Computed values

At the r²SCAN+rVV10 level, Tl(0001) on ZrC(110) (rock salt structure) shows a metal–substrate distance of 2.36 Å. At the r²SCAN level, the Al0.5Si0.5N1.17/Si insulator-semiconductor interface (remark: a learned potential made the glass; this method failed its lab check) shows a dielectric film density of 2.800 g/cc and an electronic contribution to the insulator's dielectric constant of 3.955. According to r²SCAN+rVV10, tetragonal Ba4Sb2O (001) covered by CsCl-type SmRh (100) has a shortest interfacial contact distance of 2.63 Å and an interface dipole of 1.47 eV. At the r²SCAN+rVV10 with HSE06 band edges level, tetragonal HfO2 (100) with a rhombohedral AlF3 (01-12) overlayer shows a valence-band offset (film minus the substrate) of -7.02 eV and a conduction-band offset (film minus the substrate) of -2.58 eV. According to r²SCAN with HSE06 band edges, the interface between VGe2 and 6H-SiC (0001) (remark: this method failed its lab check) has a ΦBn of 1.20 eV and a ΦBp of 1.71 eV. At the r²SCAN+rVV10 level, P4/mmm Ba2Nb5O9(001) on R-3m KNdTe2(10-14) shows a shortest interfacial contact distance of 2.57 Å and an interface dipole of -0.93 eV. According to r²SCAN with HSE06 band edges, the interface between TiP and ZnO (0001) (remark: this method failed its lab check) has a ΦBn of -0.95 eV and a ΦBp of 3.44 eV. At the r²SCAN+rVV10 level, tetragonal ZnGeAs2 (100) covered by cubic AlAs (100), coincidence cell 3 shows a shortest interfacial contact distance of 2.40 Å.